Computed values

Al(CH3CH(CH2)CH3)3F(ad) → Al(CH3CH(CH2)CH3)3(ad) + F(ad) on Al3Ta(110) (Al-terminated) was studied in RPBE//rev-vdW-DF2, where its activation barrier from the adsorbed reactant equals 0.90 eV. Within rev-vdW-DF2, the reaction SiF3CH3* → SiF2CH3* + F* on Ru(0001) (remark: this method missed its lab check; DFT didn't follow the whole path) is found to have an activation barrier from the adsorbed reactant of 0.43 eV and an energy of the transition state relative to the gas-phase reactant of 0.13 eV.